r2SCAN+rVV10 run on rhenium carbide (Re₂C) (space group P6₃/mmc) finished: energy of cohesion = 8.01 eV atom⁻¹
DFT (r2SCAN) run on BO₂Rb (space group R-3c) finished: energy of cohesion = 5.60 eV atom⁻¹
DFT (r2SCAN) run on chalcopyrite AgInS2 (space group I-42d) finished: energy of cohesion = 3.37 eV atom⁻¹
DFT (r2SCAN) run on beta-AgI (space group P6₃mc) finished: energy of cohesion = 2.37 eV atom⁻¹; vs expt.: AgI (phase not stated): cohesive energy 109 kcal/mol
diffusion Monte Carlo run on scheelite-type O₄PbW, on the r2SCAN structure finished: energy of cohesion = 5.67 eV atom⁻¹
r2SCAN+rVV10 run on Heusler GeLiPd₂ finished: energy of cohesion = 4.23 eV atom⁻¹
DFT (r2SCAN) run on P-phase NaNbO₃ (space group Pbcm) finished: energy of cohesion = 5.94 eV atom⁻¹
r2SCAN+rVV10 run on Laves phase Bi₂Cs finished: energy of cohesion = 2.36 eV atom⁻¹